Simulation summary

Ti2NbCN2 in Immm by revPBE → density of states within about 0.2 eV of the Fermi level 0.365 states/eV per atom
copper disulfide in Pnnm by LDA → density of states within about 0.2 eV of the Fermi level 0.414 states/eV per atom
vanadium aluminum carbide MAX phase in P63/mmc by PBEsol → density of states within about 0.2 eV of the Fermi level 0.553 states/eV per atom
Ge1 Ni4 Si3 in Pm, sheared by +1.12% between the [001] and [100] axes by r2SCAN → density of states within about 0.2 eV of the Fermi level 0.281 states/eV per atom
Co3 Ni1 in P2/m by r2SCAN → density of states within about 0.2 eV of the Fermi level 0.758 states/eV per atom, spin polarisation near the Fermi level -65.00 %, largest spin moment on one atom 1.841 μB
C3 Si2 Ta1 in P3m1, +3% [0001] uniaxial strain by PBEsol → density of states within about 0.2 eV of the Fermi level 0.434 states/eV per atom, energy relative to the unstrained cell 12.66 meV/atom, uniaxial stress, positive in tension 11.49 GPa
Hf2ZrCN2 in Imm2 by PBE → density of states within about 0.2 eV of the Fermi level 0.268 states/eV per atom
B2 Co2 Fe1 Ni1 in Cm by PBEsol → density of states within about 0.2 eV of the Fermi level 1.058 states/eV per atom, spin polarisation near the Fermi level -45.55 %, largest spin moment on one atom 1.864 μB
C1 Ge1 Si1 Sn1 in Pmm2 by PBEsol → density of states within about 0.2 eV of the Fermi level 0.264 states/eV per atom, mean Fermi velocity 8.368 10⁵ m/s
Ge3 Sn1 in P63mc, -1.5% [0001] uniaxial strain by LDA → density of states within about 0.2 eV of the Fermi level 0.061 states/eV per atom, energy relative to the unstrained cell 2.234 meV/atom, uniaxial stress, positive in tension -1.870 GPa
O4 Ti1 W1 in I-4m2, -1% equibiaxial strain in (001) by PBEsol+U → density of states within about 0.2 eV of the Fermi level 0.294 states/eV per atom, energy relative to the unstrained cell 5.493 meV/atom, mean in-plane stress, positive in tension -7.772 GPa
As1 Nb1 P1 Ta1 in Imm2, -3% equibiaxial strain in (010) by PBE → density of states within about 0.2 eV of the Fermi level 0.147 states/eV per atom
C1 Ge1 Sn1 Ta1 in P3m1 by PBE → density of states within about 0.2 eV of the Fermi level 0.492 states/eV per atom, mean Fermi velocity 4.488 10⁵ m/s
TaS2, sheet, +1.5% biaxial strain in its plane by PBE → density of states within about 0.2 eV of the Fermi level 0.757 states/eV per atom, energy relative to the unstrained cell 7.254 meV/atom, mean in-plane stress, positive in tension 2.285 N/m
rock-salt tantalum carbide in Fm-3m, -2% [111] uniaxial strain by PBE → density of states within about 0.2 eV of the Fermi level 0.319 states/eV per atom, mean Fermi velocity 9.389 10⁵ m/s, energy relative to the unstrained cell 6.066 meV/atom, uniaxial stress, positive in tension -8.622 GPa
zirconium in Fm-3m by r2SCAN → density of states within about 0.2 eV of the Fermi level 1.424 states/eV per atom, mean Fermi velocity 4.931 10⁵ m/s
Ag2InSn in P3m1, +2% biaxial strain in the (0001) plane, other dimensions held by PBEsol (remark: doubtful) → density of states within about 0.2 eV of the Fermi level 0.338 states/eV per atom
B1 In1 Sb2 in R3m by PBEsol → density of states within about 0.2 eV of the Fermi level 0.224 states/eV per atom, mean Fermi velocity 4.495 10⁵ m/s
rock-salt AlP in Fm-3m by WC → density of states within about 0.2 eV of the Fermi level 0.330 states/eV per atom, mean Fermi velocity 6.584 10⁵ m/s
Se4 Ta1 W1 in P-6m2 by PBE+D3(BJ) → density of states within about 0.2 eV of the Fermi level 0.436 states/eV per atom
Pt2 S4 Se1 Te3 Ti2, isolated sheet by PBEsol (remark: doubtful) → density of states within about 0.2 eV of the Fermi level 0.259 states/eV per atom
Cu2 P2 Zr1 in P-3m1, +2.4% [0001] uniaxial strain by r2SCAN → density of states within about 0.2 eV of the Fermi level 0.133 states/eV per atom
Si5C3Ge2 in R3m, at 2.5 GPa by PBEsol → density of states within about 0.2 eV of the Fermi level 0.206 states/eV per atom
Ru5Co2MnNi2 in P4/mmm, on the lattice of Fe5Co2MnNi2 by PBEsol → density of states within about 0.2 eV of the Fermi level 1.322 states/eV per atom, spin polarisation near the Fermi level -26.66 %, largest spin moment on one atom 2.139 μB
Al2 Co1 Ni1 in Cmmm, +0.5% equibiaxial strain in (001) by PW91 → density of states within about 0.2 eV of the Fermi level 0.605 states/eV per atom
C1 N1 Nb2 in R-3m, +1% equibiaxial strain in (10-10) by PBE → density of states within about 0.2 eV of the Fermi level 0.315 states/eV per atom, mean Fermi velocity 7.300 10⁵ m/s
Mo1 N2 Zr1 in P-3m1, +1.5% equibiaxial strain in (0001) by PBE (remark: doubtful) → density of states within about 0.2 eV of the Fermi level 0.381 states/eV per atom
Nb1 Pd1 S6 Ta1, isolated sheet, under an in-plane biaxial strain of +3% by PBE → density of states within about 0.2 eV of the Fermi level 0.132 states/eV per atom
Co1 Ni1 Se2 in P-3m1, +1% equibiaxial strain in (0001) by r2SCAN → density of states within about 0.2 eV of the Fermi level 0.787 states/eV per atom, mean Fermi velocity 3.411 10⁵ m/s
Si1 Zn5 in R32 by PBE → density of states within about 0.2 eV of the Fermi level 0.241 states/eV per atom
Au1 Br4 Ga1 in Cmmm by PBE+D3(BJ) → density of states within about 0.2 eV of the Fermi level 0.189 states/eV per atom
Nb1 O6 Pb1 Sr2 in I4/m by r2SCAN → density of states within about 0.2 eV of the Fermi level 0.199 states/eV per atom, energy relative to the P4/mmm structure -104.6 meV/atom